Computed values

a film of BeTe(111)A on InSe(0001) [P6₃/mmc], fit 2 was studied in r²SCAN+rVV10, where its work of separation W_sep equals 0.358 J m-2, its minimum interfacial distance equals 2.50 Å and its interface dipole potential step ΔV equals 0.520 eV.

Within r²SCAN+rVV10, Pt(111) in contact with β-gallia-structured Ga₂O₃(010) (remark: this method failed a lab check: a work of adhesion's change between two substrates) is found to have a work of separation W_sep of 1.77 J m-2, an effective work of adhesion min(W_sep, 2γ_metal) of 1.77 J m-2 and a wetting angle of 98.9 deg.

Within r²SCAN+rVV10, a film of RuO₂(100) on Cu(100), fit 4 is found to have a work of separation W_sep of 1.96 J m-2, a minimum interfacial distance of 1.94 Å and a contact potential difference of 1.17 eV.

Within r²SCAN+rVV10, a film of Li₃TaO₄(001) on MgO(100) is found to have a work of separation W_sep of 2.18 J m-2, a minimum interfacial distance of 2.04 Å and an interface dipole potential step ΔV of 0.935 eV.

a film of HgF₂(111) on RbErS₂(0001) was studied in r²SCAN+rVV10, where its work of separation W_sep equals 0.698 J m-2, its minimum interfacial distance equals 2.84 Å and its interface dipole potential step ΔV equals 4.35 eV.

Within r²SCAN+rVV10, a film of TlI(010) on InVO₄(112) is found to have a work of separation W_sep of 0.598 J m-2, a minimum interfacial distance of 2.53 Å and an interface dipole potential step ΔV of -1.62 eV.

Within r²SCAN+rVV10, a film of TbZn(110) on Zr₂Se(110) is found to have a work of separation W_sep of 2.41 J m-2, a minimum interfacial distance of 2.80 Å and a contact potential difference of 0.354 eV.

R-3m Bi2Te2Se(0001) on P-3m1 BaMg2Bi2(0001) was studied in r²SCAN+rVV10, where its work of separation W_sep equals 0.393 J m-2, its minimum interfacial distance equals 3.07 Å and its interface dipole potential step ΔV equals 0.0814 eV.

a film of ScS(100) on Th₂N₂Te(103) was studied in r²SCAN+rVV10 (remark: this method failed a lab check: work of separation), where its work of separation W_sep equals 0.923 J m-2.

Within r²SCAN+rVV10, a film of PtSi(100) on Zr₅Te₄(110) is found to have a work of separation W_sep of 1.48 J m-2, a minimum interfacial distance of 2.58 Å and a contact potential difference of 1.52 eV.

a film of TiO₂(100) [P4₂/mnm] on KBr(100) was studied in r²SCAN+rVV10, where its work of separation W_sep equals 0.361 J m-2, its minimum interfacial distance equals 2.64 Å and its interface dipole potential step ΔV equals 0.913 eV.

Within r²SCAN+rVV10, a film of Pd(110) on CdSnP₂(110) (remark: this method failed a lab check: work of separation) is found to have a work of separation W_sep of 3.23 J m-2.